DFT results

(0001) β-silicon nitride surface (P63/m), 7.3 Å film | PBE | ionization energy 5.78 eV